We ran HSE06 on scheelite-type lithium scandium tetrafluoride and found that its theoretical direct band gap is 8.88 eV.
We ran HSE06 on MoO3Y (space group Pnma, orthorhombic) and found that its theoretical direct band gap is 2.70 eV and its theoretical density is 6.40 g/cm^3.
When CuInSe4Zn2 (space group Cm, monoclinic) is calculated with HSE06, the theoretical direct band gap is 1.01 eV.
We ran HSE06 on O9Ta2Te2 (space group P21/c, monoclinic) and found that its theoretical direct band gap is 4.74 eV and its theoretical SOC-corrected band gap is 4.61 eV.